First-principles data

[r²SCAN] TaNb₅W₆ (No. 71): density of states at the Fermi level with spin-orbit coupling = 0.65 per eV per atom, atomisation energy per atom including spin-orbit effects = 7.11 eV/atom
[r²SCAN] NaCr(SeO₄)₂ (No. 12): zz component of the Na electric-field-gradient tensor in its principal axis system = -0.90 ×10²¹ V/m², ηQ(Na) = 0.71, absolute value of the nuclear quadrupole coupling constant of sodium = 2.27 MHz, frequency of the uppermost Na NQR line = 1.23 MHz, zz component of the Cr electric-field-gradient tensor in its principal axis system = -1.68 ×10²¹ V/m², ηQ(Cr) = 0.46
[r²SCAN+rVV10 shifted to the HSE06 gap] Cs₄PCl (No. 166): computed absorption threshold measured from the band-gap energy = 0.44 eV, E_onset (direct absorption, α = 10/μm) = 1.57 eV, linear absorption coefficient (direct transitions, 589 nm) = 40 per μm, photovoltaic efficiency limit of a 0.5 μm film from direct optical transitions = 11.1 %
[r²SCAN] K₂GeTeO₆ (No. 146): number of electrons in occupied 3p states per K atom = 6.0, centre of gravity of the occupied K 3p states with respect to the top of the valence band = -11.12 eV, number of electrons in occupied 4s states per Ge atom = 0.6, centre of gravity of the occupied Ge 4s states with respect to the top of the valence band = -6.84 eV, number of electrons in occupied 4p states per Ge atom = 1.0, centre of gravity of the occupied Ge 4p states with respect to the top of the valence band = -3.75 eV
[r²SCAN+rVV10] Na4BaCl6 (Cmcm): computed smallest valence-to-conduction band separation at the same k-point = 5.58 eV
[r²SCAN+rVV10] Cs₃La₂ScSe₆ (No. 12): electron DOS effective mass = 1.3 m_e, effective density of states in the conduction band at 300 K = 3.9e+19 cm⁻³, energy of the next conduction band above the lowest one = 0.24 eV, hole effective mass mh* = 1.1 m_e, hole density-of-states effective mass = 1.8 m_e, NV (300 K) = 6.1e+19 cm⁻³
[r²SCAN+rVV10] Sr₄PdBi₂Sb₂ (No. 12): interband contribution to ε2 at 3 eV = 11, interband contribution to ε2 at 5 eV = 6.0
[r²SCAN] Fe₂Pd₃Pt₂ (No. 12): second-order elastic constant C44 = 89.9 GPa, second-order elastic constant C55 = 62.6 GPa, second-order elastic constant C66 = 104 GPa, second-order elastic constant C15 = -22.0 GPa, second-order elastic constant C25 = 5.9 GPa, second-order elastic constant C35 = 28.6 GPa
[r²SCAN+SOC] C₁₂H₁₂O₄ (No. 12): valence-band spin splitting = 0.00 meV, spin-splitting parameter α of the valence band = 0.00 eV Å, conduction band spin-splitting energy = 0.00 meV, conduction-band spin-splitting coefficient α = 0.00 eV Å
[r²SCAN] Mg₃Ir₃Si₈ (No. 216): wavelength at the reflectance minimum = 510 nm, minimum reflectance of the dip = 36 %
[r²SCAN] MgIr₃Al₂ (No. 123): zz component of the Mg electric-field-gradient tensor in its principal axis system = 0.26 ×10²¹ V/m², ηQ(Mg) = 0.00, absolute value of the nuclear quadrupole coupling constant of magnesium = 1.26 MHz, frequency of the uppermost Mg NQR line = 0.377 MHz, zz component of the Al electric-field-gradient tensor in its principal axis system = -0.15 ×10²¹ V/m², ηQ(Al) = 0.00
[r²SCAN] Sc₅SiSe₅ (No. 12): G = 50.1 GPa, Young's modulus (Y) = 122 GPa, Poisson coefficient = 0.22, crystallographic density Dx = 4.44 g/cc, bulk modulus under hydrostatic loading = 72.9 GPa, universal elastic anisotropy index = 0.39